Calculated properties

formula  space group  system  theory  result
BaCu2InSSe3  #8  uniaxial strain ε = -4.5% along [010]  DFT-PBEsol  theoretical band gap 0.0 eV
Ta3Rh  Cmcm  -  hybrid DFT (HSE06)  formation energy -0.3 eV per atom